Simulation summary

compound  symmetry  case  theory  theoretical band gap Eg [eV]
(001)-oriented tetragonal IrCo surface  I41/amd, #141  film thickness 7.4 Å  hybrid DFT (HSE06)  0.00